Simulation summary

We ran HSE06 + spin-orbit coupling on conduction-band electrons in Mg2OSe (Pmmn) and found that its Seebeck coefficient at 900 K (doping 1e+18 per cm³) is -516 μV/K, its Seebeck coefficient at 900 K (doping 1e+19 per cm³) is -325 μV/K and its Seebeck coefficient at 900 K (doping 1e+20 per cm³) is -179 μV/K.
We ran r2SCAN meta-GGA on O4RuSb (P2_1/c) (at a temperature of 300 K) and found that its lattice thermal conductivity within one 100 nm grain (a) is 19 W/(m K), its lattice thermal conductivity within one 100 nm grain (b) is 16 W/(m K) and its lattice thermal conductivity within one 100 nm grain (c) is 21 W/(m K).
When Ba3CaO6Pd (R-3c) is calculated with r2SCAN meta-GGA, the isochoric specific heat at 298 K is 0.355 J/(g K).
We ran r2SCAN and r2SCAN+rVV10 on K2C4O2S2·2H2O (P2_1/c) and found that its highest polar longitudinal frequency is 3665 cm-1.
We ran r2SCAN meta-GGA on HfNH (F-43m) and found that its rms displacement along one axis at 0 K (Hf) is 0.028 Å, its rms displacement along one axis at 0 K (N) is 0.051 Å and its rms displacement along one axis at 0 K (H) is 0.121 Å.
We ran r2SCAN+U on In2MoSbO8 (Cmmm) and found that its rms displacement along one axis at 0 K (In) is 0.032 Å, its rms displacement along one axis at 0 K (Mo) is 0.031 Å, its rms displacement along one axis at 0 K (Sb) is 0.029 Å and its rms displacement along one axis at 0 K (O) is 0.054 Å.
We ran HSE06 + spin-orbit coupling on valence-band holes in As4MgSn2Zn (I-4) and found that its Seebeck coefficient at 600 K (doping 1e+18 per cm³) is 563 μV/K, its Seebeck coefficient at 600 K (doping 1e+19 per cm³) is 367 μV/K, its Seebeck coefficient at 600 K (doping 1e+20 per cm³) is 190 μV/K and its Seebeck coefficient at 600 K (doping 1e+21 per cm³) is 78 μV/K.
We ran r2SCAN meta-GGA on yttrium zirconate (C2/m) and found that its electron Frohlich coupling is 1.92, its electron polaron binding is 143 meV, its electron polaron mass is 0.74 m_e and its mean longitudinal polar phonon is 72 meV.
We ran r2SCAN + spin-orbit coupling on BrCl (Cmcm) and found that its undoped conductivity over relaxation time (a, 900 K) is 2.5e-05 ×10¹⁸ per Ω m s, its undoped conductivity over relaxation time (b, 900 K) is 5.4e-05 ×10¹⁸ per Ω m s and its undoped conductivity over relaxation time (c, 900 K) is 0.00017 ×10¹⁸ per Ω m s.
When AlS5Sr2Y (Cmc2_1) is calculated with r2SCAN meta-GGA (remark: without LO-TO splitting), the top optical phonon is 515 cm-1.
When HfRuTe (F-43m) is calculated with r2SCAN meta-GGA, the vibrational free energy (50 K) is 28 meV/atom, the vibrational free energy (100 K) is 25 meV/atom, the vibrational free energy (200 K) is 6 meV/atom, the vibrational free energy (298 K) is -25 meV/atom, the vibrational free energy (600 K) is -161 meV/atom and the vibrational free energy (1000 K) is -402 meV/atom.
We ran r2SCAN and r2SCAN+rVV10 on In4P4SZn (R3m) and found that its electronic permittivity is 8.71, its ionic permittivity is 3.43, its refractive index is 2.95, its birefringence is 0.041, its reflectance below the gap is 0.244 and its electronic polarisability is 42.0 Å³ per formula unit.